First-principles data

1. BH<sub>3</sub> adsorbed on the clean m-HfO<sub>2</sub>(-111) surface, molecular adsorption, coverage 0.76 nm⁻²: r²SCAN+rVV10 (remark: not checked against measurements) adsorption energy using one-half the total energy of free B<sub>2</sub>H<sub>6</sub> as the zero -1.32 eV
2. OH-terminated amorphous Al<sub>2</sub>O<sub>3</sub> (7.2 OH nm⁻²), N atom (bonded to 2 C and Si, and to Al of the surface) of intact adsorbed SiMe2(NMe2)2, adsorption density 0.90 nm⁻²: r²SCAN+rVV10 (remark: one small patch, and a learned potential made the glass; the surface is metastable, as it has a lower form) d(N–C) 1.50 Å, d(N–Si) 1.83 Å, adsorbate–substrate bond distance d(N–Al) 2.14 Å, height above the topmost non-hydrogen atom of the adsorbate-free surface 0.3 Å
3. diamond-cubic Ge in Fd-3m, interstitial C, charge +1, 1 unpaired electron, no free-carrier scattering, 1e20 defects/cm³: r²SCAN + T-matrix and Boltzmann transport (remark: this method missed its lab check on dopants that give free carriers; leaves out scattering by the defect's spin or reorientation; rough, as its electronic state depends on the k-points) lattice thermal conductivity at 300 K with defect scattering from force-constant changes only (defect mass neglected) 34.8 W/(m·K)
4. the reaction CCHO* + O* → CCO* + OH* on Ir(211): harmonic transition-state theory on RPBE//rev-vdW-DF2 log10 k<sub>fwd</sub> (s⁻¹ per site, unit coverages) at 200 °C -0.4, log10 k<sub>fwd</sub> (s⁻¹ per site, unit coverages) at 300 °C 2.1, log10 k<sub>fwd</sub> (s⁻¹ per site, unit coverages) at 400 °C 3.8, common logarithm of the rate constant of the back reaction in s⁻¹ per site, at 300 °C and unit coverages 0.5